Simulation summary

| compound | space group | system | method | remark | result |
|---|---|---|---|---|---|
| W adatom on freestanding monolayer 2H-WS₂ under 2% biaxial tensile strain | - | - | rev-vdW-DF2 | - | most stable charge with Fermi level in mid gap 0.00 e |
| a-SiO₂ with 4.1 OH/nm² | - | etch step (*O)2Si(OH)2 + H2O(g) + H2O(g) → (*O)Si(OH)3 + *OH + H2O(g) (H2O breaking the Si-O back bond, with a second H2O as the proton's relay), Si site, starting Si-O bonds (Å): 1.60, 1.63, 1.64, 1.64, cell 1.45 nm² | ωB97M-V//r2SCAN+rVV10 | r2SCAN+rVV10 missed its lab check on barriers; a higher saddle may lie on the way; one patch of a glass that a learned potential made; one site of one small amorphous model; the surface is metastable, as it has a lower form | activation barrier (from the adsorbed state) 1.23 eV; transition-state energy (relative to the separated reactants) -0.01 eV |
| amorphous InGaZnO₄ quenched at 3 K/ps | - | O atom (bonded to 3 Ga; 3.84 Å from the defect) at interstitial H (charge +1; as a hydroxyl; nearest metals Ga at 2.3 Å, Ga at 2.4 Å, In at 2.6 Å, Ga at 3.0 Å and Ga at 3.0 Å) | HSE06 on r2SCAN geometries | such values missed their lab check; a learned potential made the glass | quadrupole coupling C_Q of ¹⁷O 4.94 MHz |
| gas-phase dissociation HfMe⁺ → Hf⁺ + CH3 | - | - | ωB97M-V//ωB97X-D3(BJ) | not checked against measurements; spin-contaminated; an atom's spin-orbit lowering may be too small | dissociation energy at 0 K 3.06 eV |
| gas-phase electron-impact dissociative ionization e + Al(GeH₃)Cl₂ → Al(GeH₃)Cl⁺ + Cl + 2e | - | - | CCSD(T)//ωB97X-D3(BJ) | not checked against measurements | thermochemical threshold energy at 0 K 11.80 eV |
| lithium aluminide | Fd3̄m | randomly distributed Li vacancies, Li-site fraction 12%, overall site fraction 6.2/100 | DFT-PBEsol | - | density 1.77 g/cm³; volume change from the perfect crystal with as many sites (uncertain by 0.5 points or more) -2.4 % |
| gas-phase dissociative electron attachment e⁻ + SiMe3 → SiMe2 + CH3⁻ | - | - | B2GP-PLYP-D3(BJ)//ωB97X-D3(BJ) | not checked against measurements | thermochemical threshold energy at 0 K 2.73 eV |
| Ti-terminated C49 TiSi2(010) / 8 F atoms per nm² / Si2-terminated C49 TiSi2(010) junction | - | stack given from the bottom upwards, close-packed rows aligned | LAK + Landauer transport | the same calculation in r2SCAN missed its lab check on sharp joins of pure metals; an idealized interface | specific resistance 16.4 fΩ m²; mean electron reflection probability 77.6 %; Landauer conductance per area 0.04748 ×10¹⁵ S/m² |
| Cl-substituted GaN(0001) (8.6 OH replaced per nm², top Ga initially 75% OH-capped and 25% H₂O-capped) | - | cell area 1.05 nm² | r2SCAN+rVV10 | a rebuilt layer, which a real surface needn't reach; the polar slab has an unscreened field; the starting surface has a lower form | mean Bader charge before the modification (surface Ga bonded to 1 Cl of the added atoms) 1.74 e; mean Bader charge after the modification (surface Ga bonded to 1 Cl of the added atoms) 1.67 e; mean length of the intact back bonds to N before the modification (surface Ga bonded to 1 Cl of the added atoms) 1.941 Å; mean length of the intact back bonds to N after the modification (surface Ga bonded to 1 Cl of the added atoms) 1.941 Å |
| beta-Si3N4 | P63/m | Mn on Si's site, charge -1, spin 2, about Cs symmetry, nucleus: Si with 4 N at 1.69 to 1.75 Å, 3.1 Å from the atom with the most spin, mean of 2 alike | DFT-HSE06 | the isotropic part lacks core polarization | isotropic ²⁹Si hyperfine coupling a -5.14 MHz; axial ²⁹Si hyperfine coupling b (A∥ = a + 2b) -0.65 MHz |
| dissociative ionization of gaseous PbH₂ into PbH + H⁺ + 2 e⁻ by electron impact | - | - | B2GP-PLYP-D3(BJ)//ωB97X-D3(BJ) | not checked against measurements | thermochemical threshold energy at 0 K 15.64 eV |
| dissociation of Al(Me-amd)Cl* into AlCl* and Me-amd* on Al/Ir-terminated IrAl(110) | - | Me-amd: N,N'-dimethylacetamidinate | r2SCAN+rVV10//rev-vdW-DF2 | the same calculation in rev-vdW-DF2 missed its lab check | activation barrier from the adsorbed reactant 0.33 eV |